Calculated properties

rhombohedral ordered CdSe0.5Te0.5 (space group R3m), substitutional Sb on the Te site, 1 in 7 by PBE+D3(BJ) (remark: doubtful: it includes the strain energy of another functional's geometry) => ΔE_sub 1.56 eV